DFT results

Formula & Method & Remark & Result \\
\hline
P63mc MoN(11-20) on Pm-3m BaMoO3(111), fit 2 & r2SCAN+rVV10 & - & separation work 3.84 J/m²; shortest interfacial contact distance 2.04 angstrom; ΔΦ (film relative to the substrate) 0.0955 eV \\
tetragonal Hf3Si2(110)/rhombohedral RbPrSe2(10-14) & r2SCAN+rVV10 & this method failed a lab check: work of separation & separation work 1.38 J/m² \\